formula  space group  case  theory  remark  result  observed
Ga2BAs3  P3m1  -  PBE  -  heat of formation -0.04 eV atom⁻¹  -
ZnCd2F2Br4  I4/mmm  -  r²SCAN  doubtful: it includes the strain energy of another functional's geometry  heat of formation -1.42 eV atom⁻¹  -
(010) Al4P3As surface  Cm  9.8-Å-thick slab  PBEsol  -  surface energy σ 0.94 J/m^2  -
(11-20) ferroelectric LiNbO3 surface  R3c  7.7-Å-thick slab  PBE0@PBE  -  theoretical minimum direct energy gap 5.484 eV  bulk LiNbO3 (R3c): smallest direct gap = 3.8 eV (single crystal, optical absorption)